First-principles data

SevenNet-l3i5 (machine-learned potential) run on PbTiO2Te (P4mm) finished: shear modulus (VRH average) = 21.54 GPa, Young's modulus E in the Hill approximation = 58.42 GPa, elastic stiffness c11 = 130.0 GPa, elastic stiffness c12 = 69.08 GPa, elastic stiffness c13 = 46.89 GPa, elastic stiffness c33 = 69.46 GPa
HSE06@PBE run on PtSSe, freestanding sheet (remark: doubtful) finished: ionization potential (IP) = 6.60 eV